{"formula": "orthorhombic Cd₂ZnS₃", "sg": "Imm2, No. 44", "xc": "DFT-r2SCAN", "index of refraction for a-polarized light": 2.337, "refractive index for polarisation parallel to the b-axis": 2.352, "refractive index nc (E ∥ c)": 2.350}
{"formula": "LiHSeO3", "sg": "P212121", "xc": "DFT-r2SCAN", "index of refraction for a-polarized light": 1.579, "refractive index for polarisation parallel to the b-axis": 1.660, "refractive index nc (E ∥ c)": 1.649}
{"formula": "KMgP3O9", "sg": "P-6c2", "xc": "DFT-r2SCAN", "n (E ⊥ c)": 1.536, "refractive index nc (E ∥ c)": 1.522}
{"formula": "Ga3O3(PO4)", "sg": "R3m", "xc": "DFT-r2SCAN", "n (E ⊥ c)": 1.786, "refractive index nc (E ∥ c)": 1.801}
{"formula": "orthorhombic Li₂BeSiO₄", "sg": "C222₁, No. 20", "xc": "DFT-r2SCAN", "index of refraction for a-polarized light": 1.624, "refractive index for polarisation parallel to the b-axis": 1.632, "refractive index nc (E ∥ c)": 1.611, "measured": "Li2BeSiO4 (liberite, Pc): refractive index 1.638 (at 589 nm, greatest principal value), refractive index 1.633 (at 589 nm, middle principal value)"}
{"formula": "KZnBe3F9", "sg": "P-6c2", "xc": "DFT-r2SCAN", "n (E ⊥ c)": 1.365, "refractive index nc (E ∥ c)": 1.360}
{"formula": "tetragonal LaZn₂PN₄", "sg": "I4̄2m, No. 121", "xc": "DFT-r2SCAN", "n (E ⊥ c)": 2.541, "refractive index nc (E ∥ c)": 2.434}
{"formula": "monoclinic GeTaF₇", "sg": "P2₁, No. 4", "xc": "DFT-r2SCAN", "refractive index for polarisation parallel to the b-axis": 1.646, "RI for light linearly polarised in the direction θ = 74° (from z), φ = 180° (from x)": 1.656, "RI for light linearly polarised in the direction θ = 16° (from z), φ = 0° (from x)": 1.696}
{"formula": "rhombohedral Zn₃Al₂Te₆", "sg": "R3, No. 146", "xc": "DFT-r2SCAN", "n (E ⊥ c)": 2.703, "refractive index nc (E ∥ c)": 2.744}
{"formula": "monoclinic Ga₂Te₃", "sg": "Cc, No. 9", "xc": "DFT-r2SCAN", "refractive index for polarisation parallel to the b-axis": 3.100, "RI for light linearly polarised in the direction θ = 75° (from z), φ = 0° (from x)": 3.109, "RI for light linearly polarised in the direction θ = 15° (from z), φ = 180° (from x)": 3.246}
{"formula": "triclinic SrIn(BF₄)F₂", "sg": "P1, No. 1", "xc": "r2SCAN and r2SCAN+rVV10", "RI for light linearly polarised in the direction θ = 26° (from z), φ = −96° (from x)": 1.520, "RI for light linearly polarised in the direction θ = 66° (from z), φ = 59° (from x)": 1.534, "RI for light linearly polarised in the direction θ = 80° (from z), φ = 153° (from x)": 1.569}
{"formula": "monoclinic SiTe", "sg": "Cm, No. 8", "xc": "DFT-r2SCAN", "refractive index for polarisation parallel to the b-axis": 2.733, "RI for light linearly polarised in the direction θ = 42° (from z), φ = 0° (from x)": 3.321, "RI for light linearly polarised in the direction θ = 48° (from z), φ = 180° (from x)": 3.525}
{"formula": "MgZn7O8", "sg": "Cm", "xc": "DFT-r2SCAN", "RI for light linearly polarised in the direction θ = 0° (from z), φ = 0° (from x)": 2.009, "refractive index for polarisation parallel to the b-axis": 2.010, "index of refraction for a-polarized light": 2.024}
{"formula": "tetragonal Cu₂CdSiS₄", "sg": "I4̄2m, No. 121", "xc": "DFT-r2SCAN", "n (E ⊥ c)": 2.610, "refractive index nc (E ∥ c)": 2.606}
{"formula": "beta-NaFeO2-type LiGaS₂", "xc": "DFT-r2SCAN", "index of refraction for a-polarized light": 2.144, "refractive index for polarisation parallel to the b-axis": 2.104, "refractive index nc (E ∥ c)": 2.145}
{"formula": "tetragonal Ag₂AlAsSe₄", "sg": "I4̄, No. 82", "xc": "r2SCAN and r2SCAN+rVV10", "n (E ⊥ c)": 3.006, "refractive index nc (E ∥ c)": 2.974}
{"formula": "orthorhombic Ga₂AlN₃", "sg": "Imm2, No. 44", "xc": "DFT-r2SCAN", "index of refraction for a-polarized light": 2.238, "refractive index for polarisation parallel to the b-axis": 2.238, "refractive index nc (E ∥ c)": 2.235}
{"formula": "hexagonal WMoSe₃S", "sg": "P6̄m2, No. 187", "xc": "DFT-r2SCAN", "n (E ⊥ c)": 3.869, "refractive index nc (E ∥ c)": 2.506}
{"formula": "AgIn5Se8", "sg": "P-42m", "xc": "r2SCAN and r2SCAN+rVV10", "n (E ⊥ c)": 2.712, "refractive index nc (E ∥ c)": 2.701}
{"formula": "orthorhombic YAlTe₃", "sg": "Ama2, No. 40", "xc": "r2SCAN and r2SCAN+rVV10", "index of refraction for a-polarized light": 2.698, "refractive index for polarisation parallel to the b-axis": 2.316, "refractive index nc (E ∥ c)": 2.708}
{"formula": "monoclinic ordered Mg₀.₅Hg₀.₅Se", "sg": "Cm, No. 8", "xc": "r2SCAN and r2SCAN+rVV10", "RI for light linearly polarised in the direction θ = 31° (from z), φ = 0° (from x)": 2.539, "RI for light linearly polarised in the direction θ = 59° (from z), φ = 180° (from x)": 2.558, "refractive index for polarisation parallel to the b-axis": 2.642}
{"formula": "trigonal ordered Mg₀.₂Zn₀.₈O", "sg": "P3m1, No. 156", "xc": "DFT-r2SCAN", "n (E ⊥ c)": 1.992, "refractive index nc (E ∥ c)": 1.980}
{"formula": "tetragonal Ag₂ScGaSe₄", "sg": "I4̄, No. 82", "xc": "DFT-r2SCAN", "n (E ⊥ c)": 2.639, "refractive index nc (E ∥ c)": 2.628}
{"formula": "Ge2SeS3", "sg": "Cm", "xc": "r2SCAN and r2SCAN+rVV10", "RI for light linearly polarised in the direction θ = 57° (from z), φ = 180° (from x)": 1.952, "RI for light linearly polarised in the direction θ = 33° (from z), φ = 0° (from x)": 2.073, "refractive index for polarisation parallel to the b-axis": 2.485}